Simulation summary

| compound | symmetry | method | mean distance from the Pb site to its 6 nearest neighbours [Å] |
|---|---|---|---|
| Pb₃Te₄ | #12 | GGA-PBEsol | 3.210 |
| PbSn₂Te₃ | #15 | r²SCAN | 3.245 |
| Cd2Pb3O8 | C2/m | r²SCAN | 2.196 |
| Pb₄Ca₂Se₃S₃ | #10 | GGA-PBEsol | 3.007 |
| Pb6SSe2Te3 | C2/m | r²SCAN | 3.162 |
| PdPbS4 | P2/m | rev-vdW-DF2 | 2.750 |
| PbSr₂Ba₃O₆ | #5 | HSE | 2.722 |